Simulation summary

According to DFT (r2SCAN), interstitial H near SiO<sub>2</sub> on the (0001)/(000-1) faces of 4H-SiC, model 3 (4.7 Å into the 4H-SiC from interface 2, the C face, (000-1), of 4H-SiC against SiO2, bonded to 1 C at charge +1, bonded to 3 Si at charge -1) (remark: one site in one model; shallow levels aren't counted) has a stable charge with the Fermi level at the VBM of 4H-SiC of 1 e and a stable charge with the Fermi level at the CBM of 4H-SiC of -1 e.